Simulation summary

- amorphous Si3N4 with 4.3×10¹⁴ cm⁻² NH2 and 4.3×10¹⁴ cm⁻² NH, tetrakis(dimethylamido)hafnium adsorbed on a full inhibitor layer of butyltrihydroxysilane (bound by Si(nBu)(OH)3 + NH2* → SiC4H11O3* + NH3; 3.4 per nm²), in-plane cell area 1.16 nm²: optB88-vdW//r²SCAN+rVV10 (remark: not checked against measurements; one patch of a glass that a learned potential made; the slab has a lower form) energy change on adsorption of the intact molecule (negative if bound) -1.08 eV
- a-SiO2 with a surface OH coverage of 4.1 per nm², pyridine adsorbed, in-plane cell area 1.45 nm²: ωB97M-V//r²SCAN+rVV10 (remark: not checked against measurements; one patch of a glass that a learned potential made; the slab has a lower form) energy change on adsorption of the intact molecule (negative if bound) -1.12 eV
- clean Ru(0001) surface, bis(cyclopentadienyl)ruthenium adsorbed on a full inhibitor layer of (dimethylamino)trimethylsilane (bound by SiMe3(NMe2) → SiC5H14N* + ½ H2; 1.9 per nm²), less one molecule per cell,, in-plane cell area 1.57 nm²: rev-vdW-DF2//r²SCAN+rVV10 (remark: not checked against measurements) energy change on adsorption of the intact molecule (negative if bound) -0.72 eV
- bare W(110), tetrakis(dimethylamido)hafnium adsorbed on a full inhibitor layer of methanesulfonic acid (bound by MeSO3H → CH3SO3* + ½ H2; 6.1 per nm²), 1.48 nm² cell: r²SCAN+rVV10 (remark: not checked against measurements) energy change on adsorption of the intact molecule (negative if bound) -0.79 eV